wurtzite AlN, Pb_Al defect, defects of charge +1 at 1×10²⁰ cm⁻³, no scattering by free electrons or holes, mean over crystal directions by r2SCAN + T-matrix and Boltzmann transport (remark: this method missed its lab check on dopants that give free carriers) => lattice thermal conductivity at 300 K (with only the defect's mass change) 118 W/(m K)